{"compound": "monoclinic Sb2AsPO10", "space_group": "C2, no. 5", "method": "SevenNet-l3i5 (machine-learned potential)", "shear modulus (Hill average) [GPa]": 42.38, "Young's modulus (Hill average) [GPa]": 108.1, "highest zone-centre vibration of the computed cell [cm⁻¹]": 973.6, "energy of mixing from SbPO5 and SbAsO5 in the C2/c structure [meV/atom]": 7.784, "Poisson's ratio (Hill average)": 0.276, "longitudinal speed of sound in a polycrystal [km/s]": 5.521}
{"compound": "tetragonal Pb4AuRh", "space_group": "I422, no. 97", "method": "PET-OMat-S (machine-learned potential)", "shear modulus (Hill average) [GPa]": 15.54, "Young's modulus (Hill average) [GPa]": 43.00, "elastic constant C11 [GPa]": 81.53, "elastic constant C12 [GPa]": 55.16, "elastic constant C13 [GPa]": 46.92, "elastic constant C33 [GPa]": 91.08}
{"compound": "zinc blende GeC", "space_group": "F-43m, no. 216", "method": "PBEsol", "shear modulus (Hill average) [GPa]": 152.7, "Young's modulus (Hill average) [GPa]": 359.6, "elastic constant C11 [GPa]": 328.8, "elastic constant C12 [GPa]": 114.5, "elastic constant C44 [GPa]": 193.5, "highest zone-centre vibration of the computed cell [cm⁻¹]": 747.0}
{"compound": "rhombohedral Ga2ScInO6", "space_group": "R3, no. 146", "method": "MACE-MPA-0 (machine-learned potential)", "shear modulus (Hill average) [GPa]": 72.64, "Young's modulus (Hill average) [GPa]": 191.6, "elastic constant C11 [GPa]": 295.3, "elastic constant C12 [GPa]": 144.6, "elastic constant C13 [GPa]": 109.4, "elastic constant C33 [GPa]": 273.1}
{"compound": "tetragonal TaLuO4", "space_group": "I4_1/amd, no. 141", "method": "PBE", "shear modulus (Hill average) [GPa]": 35.72, "Young's modulus (Hill average) [GPa]": 98.46, "elastic constant C11 [GPa]": 240.7, "elastic constant C12 [GPa]": 71.50, "elastic constant C13 [GPa]": 85.93, "elastic constant C33 [GPa]": 246.9}
{"compound": "MnCoB2", "space_group": "Pmn21", "method": "SevenNet-0 (machine-learned potential)", "shear modulus (Hill average) [GPa]": 75.93, "Young's modulus (Hill average) [GPa]": 206.8}
{"compound": "tetragonal SiC3", "space_group": "P-4m2, no. 115", "method": "PBEsol", "shear modulus (Hill average) [GPa]": 264.0, "Young's modulus (Hill average) [GPa]": 607.2, "Poisson's ratio (Hill average)": 0.150, "longitudinal speed of sound in a polycrystal [km/s]": 13.84, "transverse speed of sound in a polycrystal [km/s]": 8.878, "elastic Debye temperature [K]": 1455}
{"compound": "rhombohedral ZrSiC2", "space_group": "R3m, no. 160", "method": "PET-OMat-S (machine-learned potential)", "remark": "doubtful: the cell is unstable against strain in DFT", "shear modulus (Hill average) [GPa]": 54.06, "Young's modulus (Hill average) [GPa]": 145.1, "elastic constant C11 [GPa]": 262.9, "elastic constant C12 [GPa]": 81.47, "elastic constant C13 [GPa]": 90.27, "elastic constant C33 [GPa]": 335.4}
{"compound": "triclinic Ga2In2PSb2As", "space_group": "P1, no. 1", "method": "PET-MAD-S 1.6+D3(BJ) (machine-learned potential)", "shear modulus (Hill average) [GPa]": 30.12, "Young's modulus (Hill average) [GPa]": 76.58, "highest zone-centre vibration of the computed cell [cm⁻¹]": 334.7, "energy of mixing from In2Ga2PAs3 and In2Ga2PSb3 in the C2 structure [meV/atom]": 5.431, "Poisson's ratio (Hill average)": 0.271, "Vickers hardness (empirical estimate) [GPa]": 4.548}
{"compound": "triclinic InAlSc8N10", "space_group": "P-1, no. 2", "method": "MACE-MPA-0 (machine-learned potential)", "shear modulus (Hill average) [GPa]": 141.0, "Young's modulus (Hill average) [GPa]": 342.2, "highest zone-centre vibration of the computed cell [cm⁻¹]": 627.6, "energy of mixing from Sc4InN5 and Sc4AlN5 in the C2/m structure [meV/atom]": 4.738, "Poisson's ratio (Hill average)": 0.213, "longitudinal speed of sound in a polycrystal [km/s]": 9.066}
{"compound": "Sn4Si7Ge", "space_group": "Cm", "method": "PET-MAD-S 1.6 (machine-learned potential)", "shear modulus (Hill average) [GPa]": 36.05, "Young's modulus (Hill average) [GPa]": 91.18, "highest zone-centre vibration of the computed cell [cm⁻¹]": 460.9, "energy of mixing from SnSi2 and SnGe2 in the Cm structure [meV/atom]": 2.311, "Poisson's ratio (Hill average)": 0.265, "Vickers hardness (empirical estimate) [GPa]": 5.444}
{"compound": "monoclinic In4P3As", "space_group": "Cm, no. 8", "method": "PET-MAD-S 1.6 (machine-learned potential)", "shear modulus (Hill average) [GPa]": 28.96, "Young's modulus (Hill average) [GPa]": 75.28, "Poisson's ratio (Hill average)": 0.300, "Vickers hardness (empirical estimate) [GPa]": 4.373, "longitudinal speed of sound in a polycrystal [km/s]": 4.530, "transverse speed of sound in a polycrystal [km/s]": 2.422}
{"compound": "cubic InAl3Sb4", "space_group": "P-43m, no. 215", "method": "PET-OMAD-S+D3(BJ) (machine-learned potential)", "shear modulus (Hill average) [GPa]": 27.38, "Young's modulus (Hill average) [GPa]": 70.20, "energy of mixing from InSb and AlSb in the F-43m structure [meV/atom]": 5.378, "Poisson's ratio (Hill average)": 0.282, "Vickers hardness (empirical estimate) [GPa]": 4.134, "longitudinal speed of sound in a polycrystal [km/s]": 4.324}
{"compound": "HfSnS2Se2", "space_group": "P2/m", "method": "PBE+D3(BJ)", "shear modulus (Hill average) [GPa]": 19.71, "Young's modulus (Hill average) [GPa]": 49.90, "Poisson's ratio (Hill average)": 0.266}
{"compound": "monoclinic In3PAsSb", "space_group": "Cm, no. 8", "method": "PBEsol", "shear modulus (Hill average) [GPa]": 25.71, "Young's modulus (Hill average) [GPa]": 66.49, "Poisson's ratio (Hill average)": 0.293, "Vickers hardness (empirical estimate) [GPa]": 3.882, "longitudinal speed of sound in a polycrystal [km/s]": 4.027, "transverse speed of sound in a polycrystal [km/s]": 2.178}
{"compound": "triclinic VTiHf2O8", "space_group": "P-1, no. 2", "method": "SevenNet-l3i5 (machine-learned potential)", "shear modulus (Hill average) [GPa]": 90.17, "Young's modulus (Hill average) [GPa]": 237.4, "highest zone-centre vibration of the computed cell [cm⁻¹]": 765.7, "energy of mixing from Ti3VO8 and Hf3VO8 in the C2/m structure [meV/atom]": 4.412, "Poisson's ratio (Hill average)": 0.316, "longitudinal speed of sound in a polycrystal [km/s]": 6.937}